triclinic C4H12F4O2Se2Sn2 (No. 2) | rVV10 | average volume per atom 11.9 Å3/atom
Ca2LiIn3Al4 (P-4m2) | HSE12s | theoretical electronic band gap 0.00 eV
Cs3KRb2O6 (Imm2), +2.4% biaxial strain in the (001) plane, other dimensions held | DFT-HSE06 | effective mass of electrons 0.69 m0
rhombohedral LiO6Pb2Sc (No. 146), using the LiTiPb2O6 cell parameters | DFT-r2SCAN | mean nearest-neighbour distance 2.086 Å | avg. NN distance at the Sc site (6 neighbors) 2.127 Å
Ge2ZrTiO6 (Pm) | MS1 | average volume per atom 13.5 Å3/atom
trigonal CuF6RbSc (No. 149), using the RbCuAlF6 cell parameters | DFT-r2SCAN | reflectivity at 589 nm 4.229 % | index of refraction at 589 nm 1.517 | optical constant k at λ = 589 nm 0.027 | index of refraction at 193 nm 1.514 | optical constant k at λ = 193 nm 0.050
monoclinic HfNi2PdSi4 (No. 6) | DFT-PBEsol | formation enthalpy -0.55 eV atom⁻¹
trigonal B2CdF2O3 (No. 157) | r2SCAN+rVV10 | effective mass of electrons 0.54 m0
rhombohedral Ba2NbO6Tl (No. 148), [0001] axis strained uniaxially by +0.8% | DFT-PBEsol | effective mass of electrons 0.37 m0
Li2AgF3 (P-3m1), at 4.5 GPa | DFT-r2SCAN | average volume per atom 9.4 Å3/atom
orthorhombic MoRuTa6W4 (No. 44) | DFT-r2SCAN | average volume per atom 16.6 Å3/atom
C8H8BrNO2 (P21), +4.5% shear strain between [100] and [010] | HSE06+D3(BJ) (remark: doubtful) | effective mass of electrons 5.36 m0
tetragonal AgLiO4Sr2 (No. 123) | WC (remark: doubtful) | m_h* (harmonic average over directions) 1.651 m0
Ba3Sc2O7 (I4/mmm) | DFT-PBEsol | formation enthalpy -2.89 eV atom⁻¹
trigonal ordered MoTaS1.5Te2.5 (No. 156), using the Mo2V2S3Te5 cell parameters | r2SCAN+rVV10 | magnetization M 0.13 Bohr magnetons per atom
YPt2B2C (I4/mmm), -2% uniaxial strain along [001] | HISS+SOC | theoretical electronic band gap 0.00 eV [measured: unstrained YPt2B2C (LuNi2B2C type, I4/mmm): band gap = 0 eV (a metal, no gap)]
tetragonal ordered Ba1.5Sr0.5Ti2O5 (No. 139) | DFT-PBEsol | transverse elastic wave velocity in the polycrystal 3.673 km s⁻¹ | θ_D from the mean sound velocity 506.8 K
tetragonal tantalum(IV) oxide (No. 88), sheared by +3% between the [110] and [001] axes | MACE-MPA-0 (machine-learned potential) | E_strain 2.987 meV per atom | shear component of the stress tensor 2.662 GPa
tetragonal CuNiTi4 (No. 123), under 4 GPa pressure | HISS | theoretical electronic band gap 0.00 eV
Co2AgCuAl6 (P3m1), at 6 GPa | DFT-HSE06 | electronic density of states near the Fermi level (within about 0.2 eV) 0.244 states/eV per atom
hexagonal tungsten(IV) selenide (No. 187), (0001) in-plane biaxial strain of -3% | HSE06+D3 | relative change in the (0001) interplanar spacing 1.052 %
wolframite-type ferrous tungstate, (001) in-plane biaxial strain of +2.25% | SCAN | theoretical electronic band gap 0.00 eV
TaMoCN (P3m1), +1% biaxial strain in the (0001) plane, other dimensions held | DFT-r2SCAN | mean nearest-neighbour distance 2.212 Å | shortest center-to-vertex distance in the N coordination polyhedron 2.184 Å | first-shell N bond distance (max.) 2.272 Å
monoclinic AlB3N4 (No. 8) | r2SCAN+rVV10 | transverse elastic wave velocity in the polycrystal 5.564 km s⁻¹ | θ_D from the mean sound velocity 910.2 K